monoclinic HfO2 (P21/c), Ti on Hf's site next to interstitial O, charge -2, on the O site with 3 Hf at 2.04 to 2.14 Å, atom: Ti with 7 O at 1.88 to 2.41 Å, part of the defect by r2SCAN ΔSCF (remark: such values missed their lab check, which had only other elements) -> initial-state term of ΔEB(Ti 2p) (reference: Ti on the Hf site, defect charge 0) -0.51 eV